formula & method & shortest Ru-Ru distance [Å] \\
\hline
the (10-17)[1-210] symmetric tilt grain boundary in hcp Ru & DFT-r2SCAN & 2.48 \\